{"compound": "I41/a CaMoO4(001) on Cmcm Gd3NbO7(010)", "method": "r2SCAN+rVV10", "work of separation [J/m²]": 0.90, "shortest interatomic distance across the interface [Å]": 2.16, "interface dipole Δ [eV]": -0.39}
{"compound": "trigonal ZrSe₂ (0001) with a cubic Ni₃Ge (111) overlayer", "method": "r2SCAN+rVV10", "remark": "this method failed a lab check: work of separation", "work of separation [J/m²]": 0.96}